Simulation summary

Compound, Symmetry, Case, Functional, Remark, Result
cubic InAl3P4, P-43m, "cerium substituting for indium, atomically ordered alloy", r2SCAN with HSE06 band edges, not checked against measurements, highest stable defect charge state 1 e; lowest thermodynamically stable charge state 0.00 e
trigonal Pt2Al3, P-3m1, "free-standing 0.98 nm diameter [2-1-10] nanowire, 20 atoms/cell, cell formula Al12Pt8, 300 K, I ∥ wire axis, site-projected within atomic spheres", DFT-r2SCAN, partly reconstructed from the ideal cut, ballistic conductance fraction at undercoordinated sites 80.0 %
"free-standing Hf0.5Zr0.5O2 slab (parent phase: monoclinic P21/c, orientation: (001), cation layers: 6)", -, "Hf and Zr in alternate planes, 2×1 cell, bare, doped with 1 Sr for Hf and 1 O vacancy per 53 Å² cell, dopants in the middle layers", LDA on r2SCAN+rVV10 geometries, not checked against measurements, energy to dissolve NaCl-structure SrO in the host and precipitate monoclinic HfO2 0.974 eV per Sr
"initially clean NbN(100) with 1.3 nm⁻² of N replaced, each by 3 Cl", -, 0.78 nm^2 surface supercell, r2SCAN+rVV10, from a provisional projection, "⟨ICOHP⟩ of intact Nb–N back bonds, before modification, surface Nb sites taking up 1 added Cl -3.77 eV; mean ICOHP of the intact Nb–N back bonds after modification, for surface Nb bonded to 1 added Cl -3.62 eV"
Si2N2O, Cmc21, "Al on Si's site next to P on Si's site, charge +1, spin 1/2, about C1 symmetry, nucleus: O with 2 Si at 1.61 to 1.64 Å, 2.65 Å from the atom with the most spin", PBEsol on HSE06 geometries, -, isotropic part of the ¹⁷O hyperfine tensor -5.25 MHz; uniaxial hyperfine constant b of the oxygen-17 nucleus (A∥ = a + 2b) -4.81 MHz; ¹⁷O nuclear quadrupole coupling e²Qq/h -4.58 MHz; site spin magnetisation (Voronoi-cell integration) 0.027 electrons
otherwise clean Si(111)-(2×2) with adatoms, -, "reaction F* + H* → HF(g) (recombinative desorption) at an adatom and the nearest rest atom (Si-F and Si-H), periodic surface cell, 1.54 nm²", HSE06-D3(BJ)//r2SCAN+rVV10, r2SCAN+rVV10 missed its lab check on barriers, "activation energy E_a 2.87 eV; reverse barrier from the adsorbed products 0.37 eV; energetic span δE, max(E_j − E_i) with state j after state i, desorption included 2.89 eV"
bare h-La2O3(0001), -, "Mo atom (bonded to 6 F, and to O of the surface) of intact adsorbed MoF6, areal coverage of 0.83 per square nanometer", r2SCAN on r2SCAN+rVV10 geometries, "partly dissociated, with a bond stretched by over 18%; at best metastable, as a reacted form is lower; a bond of the surface opens", ground-state q_Bader(Mo) 3.04 e
a Ga vacancy near the interface of SiO2 on the polar faces of GaN, -, "0.6 Å into the GaN from interface 1, the Ga face, (0001), of GaN against SiO2, at a site bonded to 3 N + 1 O, Fermi level at the VBM of GaN, against α-Ga", DFT-r2SCAN, one site in one model; includes a wider rearrangement of the stack; not checked against measurements, ΔH_f (q = +1) 3.80 eV; ΔH_f (q = -2) 9.73 eV
α-cristobalite SiO2(101) slab terminated by 4.9 single Si–OH groups per nm² of surface, -, "etch step (*CH2)Si(CH3)3 + H2O(g) → *CH3 + Si(CH3)3(OH)(g) (H2O breaking the last Si-C back bond), supercell cross-section 1.63 nm²", r2SCAN+rVV10, -, E_HOMO − E_vac of the slab before reaction -7.14 eV; lowest unoccupied orbital energy of the initial slab on the absolute vacuum scale -1.37 eV; change Δp in the outward component of the cell's electric dipole moment from the starting surface to the activated complex 0.49 e Å
bare monoclinic HfO2(-111), -, "Cl atom (bonded to Mo, and to Hf of the surface; Cl-Mo 2.69 Å, Cl-surface Hf 2.54 Å) of intact adsorbed MoOCl4, coverage 0.76 per nm²", r2SCAN on r2SCAN+rVV10 geometries, -, "ground-state q_Bader(Cl) -0.66 e; final-state Bader charge of Cl, including the core-hole charge 0.03 e; ΔN_Bader of the adsorbate (core-hole state minus ground state, overestimates charge transfer) 0.19"
amorphous indium-gallium oxide (3:1 In:Ga), -, "O atom (bonded to 3 In and 1 Ga; 3.86 Å from the defect) at an O vacancy (charge +2; the missing O was bonded to 2 In and 1 Ga; nearest metals Ga at 2.1 Å, In at 2.5 Å, In at 2.7 Å, In at 3.1 Å and In at 3.2 Å)", LAK on r2SCAN geometries, "such values missed their lab check; a learned potential made the glass; the sign means little, as η is near 1", ¹⁷O quadrupolar coupling constant C_Q 2.47 MHz
"Au adatom on freestanding 1L-WSe2 (2H, biaxial strain ε = +4%)", -, -, rev-vdW-DF2, its spin or shape changed in this method; not checked against measurements, E^f[D^0] with fcc Au as the Au reservoir 2.48 eV
cyclo-CH(SiI)CHCHCHCH_ads at the Co/Si-terminated CoSi2(110) surface, -, -, rev-vdW-DF2, -, net QTAIM charge on the adsorbate -1.05 e; adsorption-induced work function change at a coverage of one adsorbate per 1.21 nm² -0.40 eV; highest adsorbate normal-mode frequency (harmonic approximation) 3092 1/cm
"GaN (hexagonal, P63mc) with 2.78% B occupancy on the Ga site (1.2×10²¹ cm⁻³)", -, "neutral dopants in a periodic supercell, undoped r2SCAN lattice parameters, without SOC", DFT-r2SCAN, not checked against measurements, "dopant scattering strength for electrons 1.21 eV from the band edge at scattering vector 0.61 Å⁻¹, as rms matrix element times cell volume 40 eV Å³"
sphalerite zinc telluride, -, "strontium substituting for zinc, Δμ_i = 0 for all elements, relative to the elemental phases", rev-vdW-DF2 with HSE06 band edges, not converged with the cell's size; not checked against measurements, formation energy for E_F in the middle of the band gap -0.86 eV; defect charge state q (E_F at midgap) 0.00 e
wurtzite gallium nitride, -, "manganese substituting for gallium complexed with phosphorus substituting for nitrogen, charge +1, spin 3/2, about Cs symmetry, nucleus: Mn with 3 N at 1.88 to 1.89 Å and 1 P at 2.21 Å, part of the defect and with the most spin", DD-PBE0 on HSE06 geometries, "transition-metal guests' couplings missed their lab check; the orbital term is left out, and may be large", isotropic hyperfine constant a of ⁵⁵Mn -70.4 MHz; A_aniso(⁵⁵Mn) (A∥ = A_iso + 2A_aniso) -8.91 MHz